Computed values

LiHg2BSe4 in #82, -1.5% (001) biaxial strain by optB88-vdW → energy relative to the unstrained structure 1.986 meV atom⁻¹, mean in-plane stress σ∥ (positive = tensile) -0.909 GPa
BaLa2Co intermetallic in #160 by r²SCAN → a-axis lattice constant 4.151 Å, unit-cell edge length c 29.98 Å, crystal density 5.278 g/cm3, average nearest-neighbor distance 3.123 Å